1. Y<sub>3</sub>VC<sub>2</sub>N<sub>2</sub> [P6<sub>3</sub>/mmc, #194]: r²SCAN average volume per atom 13.4 Å^3/atom
2. orthorhombic CrI<sub>2</sub>: r2SCAN+rVV10 magnetic moment 0.00 μ_B/atom
3. Ca<sub>3</sub>As<sub>2</sub> [R-3c, #167]: HSE06 calculated energy gap 1.85 eV
4. TlMgGaF<sub>6</sub> [Imma, #74]: derived from G0W0 from HSE06 G0W0 correction to the HSE06 band gap 2.84 eV
5. CuHgO<sub>2</sub> [I4<sub>1</sub>/a, #88]: HSE06 calculated E<sub>g</sub>^dir 2.06 eV
6. Zr7C2 [P63/mmc]: r²SCAN magnetic moment 0.00 μ_B/atom
7. MnFe<sub>6</sub>In<sub>3</sub>GaTiO<sub>18</sub> [Pnn2, #34]: r2SCAN+U calculated energy gap 1.13 eV
8. AlNbO<sub>3</sub> [C2/m, #12]: r²SCAN magnetic moment 0.00 μ_B/atom
9. (110)-oriented CoBeSi surface [P4/nmm, #129]: r²SCAN (remark: perhaps lowered by a distortion) surface energy 1.31 J/m2
10. CaLaMgTaO<sub>6</sub> [P-1, #2]: r²SCAN crystal density 6.46 g/cm3, signed distance to the hull of all other phases (positive above) 5 meV per atom, cohesive energy E<sub>c</sub> 6.67 eV/atom
11. Y<sub>2</sub>MnFeCo<sub>2</sub>Si<sub>4</sub> [P-4m2, #115]: r²SCAN formation enthalpy -0.68 eV/atom
12. ErFe4Si2 [Pnnm, no. 58], (211) surface plane: r²SCAN vacuum work function 4.06 eV